α-Al2O3 [R-3c], Ga on Al's site next to Zn on Al's site, charge 0, spin 1/2, about C1 symmetry, nucleus: O with 2 Al at 1.81 to 1.89 Å, 1 Zn at 1.91 Å and 1 Ga at 2.01 Å, 4.1 Å from the atom with the most spin
functional: HSE06
remark: HSE06, which gave the structure, may spread the hole too far
principal ¹⁷O hyperfine value (smallest in size): -0.93 MHz
principal ¹⁷O hyperfine value (middle in size): -1.11 MHz
principal ¹⁷O hyperfine value (largest in size): -24.6 MHz
core-polarization part of the isotropic ¹⁷O hyperfine coupling: 6.50 MHz